Calculated properties

When hexagonal YPdAl is calculated with TM (remark: doubtful: the average over energy may be far from the value at the Fermi level itself, and can even change the other way), the DOS within ~0.2 eV of EF is 0.676 states/eV per atom.
When CsCl-type IrAl (under biaxial strain of +2.25% in the (110) plane, other dimensions fixed) is calculated with r2SCAN+rVV10, the DOS within ~0.2 eV of EF is 0.287 states/eV per atom, the Fermi velocity averaged over the Fermi surface is 3.549 10⁵ m/s, the strain energy is 23.62 meV per atom and the ⟨σ∥⟩ (tension positive) is 11.79 GPa.
We ran GGA-PBEsol on NbW2C2N (No. 38) and found that its DOS within ~0.2 eV of EF is 0.139 states/eV per atom, its G_VRH is 264.0 GPa, its VRH Young's modulus is 642.9 GPa, its Drude plasma energy ħω_p averaged over directions is 2.332 eV, its (ρλ)_avg over directions is 37.94 10⁻¹⁶ Ω m² and its Poisson's ratio νH in the Hill approximation is 0.218.
When V2B3 (Cmcm) (-2% biaxial strain in the (001) plane) is calculated with r²SCAN, the DOS within ~0.2 eV of EF is 0.363 states/eV per atom, the strain energy is 15.02 meV per atom and the ⟨σ∥⟩ (tension positive) is -15.25 GPa.
We ran LAK on BaNaMg2In2 (No. 164) (keeping the BaCaMg2In2 lattice) and found that its DOS within ~0.2 eV of EF is 0.577 states/eV per atom.
When Ba2CuNiGe6 (No. 38) (at a pressure of 4 GPa) is calculated with r²SCAN, the DOS within ~0.2 eV of EF is 0.310 states/eV per atom.
When Ti2WNi (Fm-3m) is calculated with HSEsol+SOC, the DOS within ~0.2 eV of EF is 0.306 states/eV per atom, the Fermi velocity averaged over the Fermi surface is 3.553 10⁵ m/s, the G_VRH is 91.86 GPa, the VRH Young's modulus is 238.8 GPa, the elastic constant C11 is 340.4 GPa and the elastic constant C12 is 128.2 GPa.
When YLa2Ga3 (No. 123) is calculated with OFR2, the DOS within ~0.2 eV of EF is 0.466 states/eV per atom.
When ordered Ba0.5Sr0.5CoGaSn2 (No. 38) is calculated with r2SCAN+rVV10, the DOS within ~0.2 eV of EF is 0.616 states/eV per atom.
We ran LDA on ordered CuIn0.5Ga0.5 (No. 123) and found that its DOS within ~0.2 eV of EF is 0.340 states/eV per atom.
We ran r²SCAN on L12 ScRh3 (keeping the TaRh3 lattice) and found that its DOS within ~0.2 eV of EF is 0.782 states/eV per atom and its Fermi velocity averaged over the Fermi surface is 4.505 10⁵ m/s.
We ran PBEsol+SOC on Bi3FeO (No. 221) (keeping the Bi3GaO lattice) and found that its DOS within ~0.2 eV of EF is 1.483 states/eV per atom, its largest atomic spin magnetic moment is 3.145 Bohr magnetons and its max. abs. orbital moment on a single atom is 0.270 Bohr magnetons.